When Cu3Ni3Sn2 [Fmmm] is calculated with PET-OMat-S (machine-learned potential), the elastic Debye temperature is 313.6 K. When CaAg4P2 [Cmmm] (at 2.5 GPa) is calculated with LDA, the volume is 17 Å³/atom. We ran PBEsol on tetragonal Pt5GaP [P4/mmm] (remark: without LO-TO splitting) and found that its top optical phonon is 361 cm-1. We ran r2SCAN on monoclinic InGaAl2P2Sb2 [Pm] and found that its calculated band gap is 0.5 eV. We ran r2SCAN+rVV10 on rhombohedral AlSiS [R-3m] ((0001)-plane biaxial strain: +0.75%) and found that its volume is 22 Å³/atom. We ran r2SCAN+D3(BJ) on trigonal V3ZrS5Te3 [P3m1] and found that its density is 5.024 g/cm³, its mean distance to the nearest neighbour is 2.502 Å, its lattice constant a is 3.512 Å, its lattice constant c is 24.36 Å and its mean distance from the V site to its first shell of neighbours is 2.380 Å. We ran PET-OMAD-S (machine-learned potential) on tetragonal YIn2AlN4 [I-4] and found that its bulk modulus is 139 GPa. When monoclinic Rb2TeO2F4 [C2/m] is calculated with PBEsol (remark: doubtful), the hole mass (harmonic mean over directions) is 4.362 m_e. We ran rev-vdW-DF2 on monoclinic Ti4AlSn [C2/m] and found that its energy of formation is -0.3 eV/atom. When cubic Pb6SiO8 [F-43m] is calculated with r2SCAN+rVV10, the energy of formation is -1.6 eV/atom. We ran r2SCAN+SOC on monoclinic La3Y3InGa2Ge3 [C2] and found that its density of states within about 0.4 eV of the Fermi level is 0.672 states/eV per atom and its energy of mixing from LaYGaGe and LaYInGe in the Amm2 structure is 5.407 meV/atom. When orthorhombic MoPt2 [Immm] (uniaxial strain ∥ [100]: -1.5%, transverse dimensions constant) is calculated with HSE06, the calculated band gap is 0.0 eV.